Computed values

* ordered GeS0.5Se0.5 (No. 26), sheet, 2 monolayers: DFT-PBEsol (remark: doubtful) CBM depth below vacuum 3.5 eV
* ordered Ta0.5Nb0.5P (No. 8), point defect H_i (q = 0), 36-atom supercell: DFT-PBEsol density of states within about 0.4 eV of the Fermi energy 0.213 states/eV per atom
* InP (110), film thickness 10.4 Å: HSEsol calculated bandgap 1.6 eV; vs lab value: bulk InP (cubic (-43m), F-43m): band gap 1.35 eV
* Al3ScC3 (No. 194), point defect Pb_Al (4-fold site), site fraction 1/24: DFT (LDA) (remark: doubtful: it includes the strain energy of another functional's geometry) substitution energy E_sub 4.0 eV